compound  space group  case  theory  remark  electron-wind parameter K = ρZ_wind for I ∥ jump vector, counted negative when the wind drives the atom along the electron flow [micro-ohm cm]
Ru (elemental ruthenium)  P63/mmc, #194  vacancy-mediated jump of one Al solute atom into an adjacent vacant Ru site, 2.64 Å hop along (0.33, 0.67, 0.5) in fractional coordinates  RPBE + a wind-force scattering model  the same calculation in r2SCAN missed its lab check; its sign is often wrong in transition metals  71
Rh (elemental rhodium)  Fm-3m, #225  vacancy-mediated jump of one Sb solute atom into an adjacent vacant Rh site, 2.69 Å hop along (0, 0.5, 0.5) in fractional coordinates  LAK + a wind-force scattering model  the same calculation in r2SCAN missed its lab check; its sign is often wrong in transition metals  80
Al (aluminium)  Fm-3m, #225  vacancy-mediated jump of one Sb solute atom into an adjacent vacant Al site, 2.83 Å hop along (0, 0.5, 0.5) in fractional coordinates  r2SCAN + a wind-force scattering model  this method missed its lab check  -309
Ir (iridium)  Fm-3m, #225  vacancy-mediated jump of one Ta solute atom into an adjacent vacant Ir site, 2.72 Å hop along (0, 0.5, 0.5) in fractional coordinates  RPBE + a wind-force scattering model  the same calculation in r2SCAN missed its lab check; its sign is often wrong in transition metals  123
W (wolfram)  Im-3m, #229  vacancy-mediated jump of one Cu solute atom into an adjacent vacant W site, 2.74 Å hop along (0.5, 0.5, 0.5) in fractional coordinates  PBEsol + a wind-force scattering model  the same calculation in r2SCAN missed its lab check; its sign is often wrong in transition metals  -66
Al3Zr (zirconium trialuminide)  I4/mmm, #139  jump of one matrix zirconium atom into an adjacent vacant zirconium site, ZrAl3-type (D0_23), jump distance 4.09 Å, fractional displacement (0, 0, -0.24)  r2SCAN + a wind-force scattering model  this method missed its lab check; may depend on the cell's size; the crystal distorts easily, so it may depend on the cell; another atom leaves its site on the way; its sign is often wrong in transition metals  -311
Mo (molybdenum)  Im-3m, #229  vacancy-mediated jump of one Nb solute atom into an adjacent vacant Mo site, 2.73 Å hop along (0.5, 0.5, 0.5) in fractional coordinates  LAK + a wind-force scattering model  the same calculation in r2SCAN missed its lab check; its sign is often wrong in transition metals  76